DFT results

Cd2Pb4Sn6Te10SeS [No. 1] / PBEsol / energy of mixing from CdPb2Sn3Te5Se and CdPb2Sn3Te5S in the Cm structure 0.210 meV/atom